Computed values

CaPtSi3 (I4mm), neutral Pt vacancy, Pt-rich / r2SCAN (remark: ends as Si on Pt's site beside a vacancy of Si) / change of net moment 0.0 μB